Calculated properties

Crystal	Space group	Case	Theory	Remark	Mean in-plane tensile surface stress [N/m]
tetragonal HfZrAu4	P4/mmm	(100) surface plane, half a plane of HfAu2 termination above ZrAu2	r²SCAN	-	1.7
hexagonal ThAl3	P63/mmc	(0001) surface plane, ThAl3 termination above ThAl3	r²SCAN	-	2.0
tetragonal Rh2TiAl	I4/mmm	(001) surface plane, half a plane of TiAl termination above 2 Rh	r²SCAN	-	0.1
rhombohedral PbNiF6	R-3	(0001) surface plane, half a plane of Ni termination above 3 F	r²SCAN+U	-	0.6
orthorhombic CsAgBr2	Cmcm	(001) surface plane, CsAgBr2 termination above CsAgBr2	r²SCAN+rVV10	-	0.4
monoclinic Ga2Al3O8	C2/m	(110) surface plane, O termination above O and Ga	r²SCAN	-	0.2
Ba3Si4	P42/mnm	(100) surface, ending in half a plane of Ba over Si	r²SCAN	The ionisation energy lies outside the usual range, so it may be wrong	0.4
MgZnSe2	P-4m2	(001) surface, ending in half a plane of Zn over Se	r²SCAN+rVV10	-	-0.3
ε-Fe2N	P-31m	(10-10) surface, ending in Fe2N over Fe2N and Fe2N	r²SCAN	-	1.0
Cr2GaN MAX phase	-	(10-10) surface plane, Ga termination above 2 Cr	r²SCAN	-	2.0
tetragonal Y5AlTe4	I4/m	(110) surface plane, Te termination above Y and Te	r²SCAN+rVV10	-	0.7
CaNi2Si2	I4/mmm	(103) surface, ending in Ni over Si	r²SCAN	-	-0.3